PBEsol + Boltzmann transport with a constant relaxation time predicts that orthorhombic Cu$_2$BaP$_4$ (Fddd) (crystal structure from r²SCAN, cell edges a, b, c in order of increasing length) (remark: the same calculation in r2SCAN missed its lab check on Hall coefficients for a constant mean free path) has an ordinary low-field Hall coefficient R$_H$ for B ∥ a at 295 K (negative for electrons) of -7.24 ×10⁻¹⁰ m³/C, an ordinary R$_H$ (B ∥ b, B → 0, 295 K) of -5.52 ×10⁻¹⁰ m³/C, a low-field ordinary Hall coeff. (295 K, B ∥ c, n-type negative) of 3.12 ×10⁻¹⁰ m³/C and a 295 K ordinary Hall coeff. (low field, avg. over directions, − for electrons, + for holes) of -3.21 ×10⁻¹⁰ m³/C.

HSE06 + Boltzmann transport with a constant mean free path predicts that trigonal Al$_2$YGe$_2$ (P$\bar{3}$m1) (after r2SCAN structural relaxation) (remark: the same calculation in r2SCAN missed its lab check; so anisotropic that a polycrystal's value can lie far from the mean) has an ordinary low-field Hall coefficient R$_H$ for B ∥ a at 295 K (negative for electrons) of -8.17 ×10⁻¹⁰ m³/C, a low-field ordinary Hall coeff. (295 K, B ∥ c, n-type negative) of -1.55 ×10⁻¹⁰ m³/C and a 295 K ordinary Hall coeff. (low field, avg. over directions, − for electrons, + for holes) of -5.96 ×10⁻¹⁰ m³/C.

LAK + Boltzmann transport with a constant mean free path predicts that hexagonal Pt$_5$Sr (P6/mmm) (after r2SCAN structural relaxation) (remark: the same calculation in r2SCAN missed its lab check; the mean Hall coefficient's sign depends on the scattering that is assumed) has an ordinary low-field Hall coefficient R$_H$ for B ∥ a at 295 K (negative for electrons) of -2.40 ×10⁻¹⁰ m³/C, a low-field ordinary Hall coeff. (295 K, B ∥ c, n-type negative) of -0.065 ×10⁻¹⁰ m³/C and a 295 K ordinary Hall coeff. (low field, avg. over directions, − for electrons, + for holes) of -1.62 ×10⁻¹⁰ m³/C.

LAK + Boltzmann transport with a constant relaxation time predicts that tetragonal HfSb$_2$ (P4/nmm) (after r2SCAN structural relaxation) (remark: the same calculation in r2SCAN missed its lab check on Hall coefficients for a constant mean free path; may not be converged; so anisotropic that a polycrystal's value can lie far from the mean) has an ordinary low-field Hall coefficient R$_H$ for B ∥ a at 295 K (negative for electrons) of 0.324 ×10⁻¹⁰ m³/C, a low-field ordinary Hall coeff. (295 K, B ∥ c, n-type negative) of 0.480 ×10⁻¹⁰ m³/C and a 295 K ordinary Hall coeff. (low field, avg. over directions, − for electrons, + for holes) of 0.376 ×10⁻¹⁰ m³/C.

r2SCAN + Boltzmann transport with a constant mean free path gives orthorhombic In$_{11}$Ni$_6$La$_5$ (Cmmm) (at the r2SCAN equilibrium geometry, lattice constants ordered c < a < b) (remark: this method missed its lab check; the bands' parts of the mean Hall coefficient nearly cancel, so unequal scattering could change even its sign; so anisotropic that a polycrystal's value can lie far from the mean) an ordinary low-field Hall coefficient R$_H$ for B ∥ a at 295 K (negative for electrons) of -3.27 ×10⁻¹⁰ m³/C, an ordinary R$_H$ (B ∥ b, B → 0, 295 K) of 13.3 ×10⁻¹⁰ m³/C, a low-field ordinary Hall coeff. (295 K, B ∥ c, n-type negative) of -8.53 ×10⁻¹⁰ m³/C and a 295 K ordinary Hall coeff. (low field, avg. over directions, − for electrons, + for holes) of 0.510 ×10⁻¹⁰ m³/C.

r2SCAN + Boltzmann transport with a constant mean free path predicts that cubic Rb$_2$SbBr$_6$ (Fm$\bar{3}$m) (after r2SCAN structural relaxation) (remark: this method missed its lab check; without dispersion, so weakly bound layers or chains may lie too far apart) has a weak-field ordinary Hall coefficient at 295 K of -5.86 ×10⁻¹⁰ m³/C.

r2SCAN + Boltzmann transport with a constant relaxation time predicts that fcc Cu (after r2SCAN structural relaxation) (remark: this method missed its lab check on Hall coefficients for a constant mean free path) has a weak-field ordinary Hall coefficient at 295 K of -0.452 ×10⁻¹⁰ m³/C.

r2SCAN + Boltzmann transport with a constant mean free path gives tetragonal Ga$_2$Cd$_2$Sr (I4/mmm) (after r2SCAN structural relaxation) (remark: this method missed its lab check) an ordinary low-field Hall coefficient R$_H$ for B ∥ a at 295 K (negative for electrons) of 2.25 ×10⁻¹⁰ m³/C, a low-field ordinary Hall coeff. (295 K, B ∥ c, n-type negative) of 1.02 ×10⁻¹⁰ m³/C and a 295 K ordinary Hall coeff. (low field, avg. over directions, − for electrons, + for holes) of 1.84 ×10⁻¹⁰ m³/C.

HSE06 + Boltzmann transport with a constant mean free path gives tetragonal NiScC$_2$ (P4/nmm) (after r2SCAN structural relaxation) (remark: the same calculation in r2SCAN missed its lab check; the mean Hall coefficient's sign depends on the scattering that is assumed) an ordinary low-field Hall coefficient R$_H$ for B ∥ a at 295 K (negative for electrons) of 0.919 ×10⁻¹⁰ m³/C, a low-field ordinary Hall coeff. (295 K, B ∥ c, n-type negative) of 1.07 ×10⁻¹⁰ m³/C and a 295 K ordinary Hall coeff. (low field, avg. over directions, − for electrons, + for holes) of 0.969 ×10⁻¹⁰ m³/C.

PBEsol + Boltzmann transport with a constant relaxation time predicts that FeSi-type AlPt (after r2SCAN structural relaxation) (remark: the same calculation in r2SCAN missed its lab check on Hall coefficients for a constant mean free path) has a weak-field ordinary Hall coefficient at 295 K of 5.55 ×10⁻¹⁰ m³/C.

HSE06 + Boltzmann transport with a constant mean free path gives NbAu2 (P6/mmm) (r2SCAN structure) (remark: the same calculation in r2SCAN missed its lab check; the lattice has imaginary phonons at 295 K in one or more functionals; a component's sign depends on the scattering that is assumed; so anisotropic that a polycrystal's value can lie far from the mean) an ordinary low-field Hall coefficient R$_H$ for B ∥ a at 295 K (negative for electrons) of 0.029 ×10⁻¹⁰ m³/C, a low-field ordinary Hall coeff. (295 K, B ∥ c, n-type negative) of 21.1 ×10⁻¹⁰ m³/C and a 295 K ordinary Hall coeff. (low field, avg. over directions, − for electrons, + for holes) of 7.05 ×10⁻¹⁰ m³/C.

LAK + Boltzmann transport with a constant mean free path gives hexagonal Co$_6$HfGe$_6$ (P6/mmm) (after r2SCAN structural relaxation) (remark: the same calculation in r2SCAN missed its lab check; so anisotropic that a polycrystal's value can lie far from the mean) an ordinary low-field Hall coefficient R$_H$ for B ∥ a at 295 K (negative for electrons) of 0.550 ×10⁻¹⁰ m³/C, a low-field ordinary Hall coeff. (295 K, B ∥ c, n-type negative) of 4.24 ×10⁻¹⁰ m³/C and a 295 K ordinary Hall coeff. (low field, avg. over directions, − for electrons, + for holes) of 1.78 ×10⁻¹⁰ m³/C.